First-principles data

HfZrSnS<sub>3</sub>Se<sub>3</sub> [Cm, No. 8]
functional: r2SCAN+D3(BJ)
ΔE<sub>f</sub>: -1.28 eV/atom

BiTiO<sub>3</sub> [P6<sub>3</sub>/mmc, No. 194]
functional: PBEsol+SOC
DOS near E<sub>F</sub> (about ±0.2 eV): 0.629 states/eV per atom

Lu<sub>6</sub>TaO<sub>12</sub> [R-3, No. 148]
functional: PBEsol
DOS near E<sub>F</sub> (about ±0.4 eV): 0.485 states/eV per atom

Mn4FeRu3Ni4Al4 [P-43m]
functional: AM05
net magnetization: 1.00 Bohr magnetons per atom